Simulation summary

According to r²SCAN, a small electron polaron in barium zirconium titanium oxide Ba2ZrTiO6 (space group No. 225) has a stabilisation energy of the self-trapped state of 0.10 eV, a depth of the level below the bottom of the conduction band of 0.98 eV and a structural distortion energy ΔE_dist of 0.88 eV.
According to r²SCAN, a self-trapped hole (STH) in Cu2AgPSe4 (space group No. 121) (remark: no self-trapped carrier was found) has a stabilisation energy of the self-trapped state of 0.00 eV.
At the r²SCAN level, a self-trapped hole (STH) in BeGeN2 (space group No. 122) (remark: no self-trapped carrier was found) shows a stabilisation energy of the self-trapped state of 0.00 eV.
According to r²SCAN, a self-trapped hole (STH) in hafnium zirconium oxide Hf7ZrO16 (space group No. 2) has a stabilisation energy of the self-trapped state of 0.40 eV, an energy level above the valence band maximum of 1.36 eV and a structural distortion energy ΔE_dist of 0.96 eV.
According to r²SCAN, a self-trapped electron in Sr2(CN2)Cl2 (space group C2/m) has a stabilisation energy of the self-trapped state of 0.72 eV, a depth of the level below the bottom of the conduction band of 3.05 eV, a structural distortion energy ΔE_dist of 2.33 eV and a hopping barrier of 0.72 eV.
At the r²SCAN level, a small electron polaron in Sn3GeO8 (space group No. 71) (remark: no self-trapped carrier was found) shows a stabilisation energy of the self-trapped state of 0.00 eV.
At the r2SCAN+rVV10 level, a small electron polaron in InAgTeS (space group No. 9) (remark: no self-trapped carrier was found) shows a stabilisation energy of the self-trapped state of 0.00 eV.
According to r²SCAN, a small electron polaron in VNaO2F2 (space group No. 4) has a stabilisation energy of the self-trapped state of 0.77 eV, a depth of the level below the bottom of the conduction band of 1.66 eV, a structural distortion energy ΔE_dist of 0.89 eV and a hopping barrier of 0.07 eV.